Computed values

Within SevenNet-0 (machine-learned potential), Zr₃CN₂ (P-3m1, no. 164) (-1% isotropic strain within the (0001) plane) is found to have an energy relative to the unstrained cell of 3.051 meV/atom and a mean in-plane stress, positive in tension of -3.922 GPa. Within MACE-MPA-0 (machine-learned potential), Ga7Te10 (R32) (-1.2% uniaxial strain along [1-100]) is found to have an energy relative to the unstrained cell of 0.471 meV/atom and a uniaxial stress, positive in tension of -0.376 GPa. Within PET-OMAD-S (machine-learned potential), WMo (Ama2, no. 40) (+1.2% isotropic strain within the (010) plane) is found to have an energy relative to the unstrained cell of 5.686 meV/atom and a mean in-plane stress, positive in tension of 4.725 GPa. Within MACE-MPA-0 (machine-learned potential), Ba₂CoSe₂O₆Cl₂ (Pnnm, no. 58) ([010] axis strained uniaxially by -1%) is found to have an energy relative to the unstrained cell of 0.266 meV/atom and a uniaxial stress, positive in tension of -0.451 GPa. Within r²SCAN+D4, Ga₈P₃NAs₄ (R3m, no. 160) (+0.75% isotropic strain within the (0001) plane) is found to have an energy relative to the unstrained cell of 1.364 meV/atom and a mean in-plane stress, positive in tension of 1.443 GPa. Within PET-OMat-S (machine-learned potential), Ag3CuIn4 (Pmm2) (+1.5% biaxial strain in the (001) plane, other dimensions held) is found to have an energy relative to the unstrained cell of 3.921 meV/atom and a mean in-plane stress, positive in tension of 1.917 GPa. VBC (P-6m2, no. 187) (+2.4% isotropic strain within the (11-20) plane) was studied in MACE-MPA-0 (machine-learned potential), where its energy relative to the unstrained cell equals 13.93 meV/atom and its mean in-plane stress, positive in tension equals 11.72 GPa. Ga₂PSb (R3m, no. 160) (-1.2% isotropic strain within the (11-20) plane) was studied in PET-MAD-S 1.6 (machine-learned potential), where its energy relative to the unstrained cell equals 3.074 meV/atom and its mean in-plane stress, positive in tension equals -1.683 GPa. GaB₃N₂P₂ (Imm2, no. 44) ((010) biaxial strain, ε_∥ = +1.6%, ε_⊥ = 0) was studied in LDA, where its energy relative to the unstrained cell equals 7.511 meV/atom and its mean in-plane stress, positive in tension equals 5.261 GPa. Ti₃W₃Al₂C₄ (P-3m1, no. 164) (-1.5% isotropic strain within the (10-10) plane) was studied in PET-MAD-S 1.6 (machine-learned potential), where its energy relative to the unstrained cell equals 6.618 meV/atom and its mean in-plane stress, positive in tension equals -5.784 GPa. Within LAK, PbSnSSe (P4/mmm) (+1% uniaxial strain along [110]) is found to have an energy relative to the unstrained cell of 0.935 meV/atom and a uniaxial stress, positive in tension of 1.020 GPa. Ni₃Cu₃Sn₂ (Pmm2, no. 25) (-1.2% isotropic strain within the (001) plane) was studied in PET-OMat-S (machine-learned potential), where its energy relative to the unstrained cell equals 2.093 meV/atom and its mean in-plane stress, positive in tension equals -2.151 GPa. BaTiO3 (C2221) (+2.4% biaxial strain in the (001) plane) was studied in rigid-ion Morse (force field) (remark: doubtful), where its energy relative to the unstrained cell equals 14.23 meV/atom and its mean in-plane stress, positive in tension equals 6.824 GPa. alpha-quartz SiO₂ (P3₁21, no. 152) (-1% isotropic strain within the (0001) plane) was studied in PET-OMat-S (machine-learned potential), where its energy relative to the unstrained cell equals 0.827 meV/atom and its mean in-plane stress, positive in tension equals -1.003 GPa. ZrNF (F-43m, no. 216) ([001] axis strained uniaxially by +0.5%) was studied in PET-OMat-S (machine-learned potential), where its energy relative to the unstrained cell equals 0.355 meV/atom and its uniaxial stress, positive in tension equals 1.882 GPa. cubic CsTlCl3 (Fm-3m) (+3% uniaxial strain along [111]) was studied in SevenNet-0 (machine-learned potential), where its energy relative to the unstrained cell equals 0.803 meV/atom and its uniaxial stress, positive in tension equals 0.248 GPa.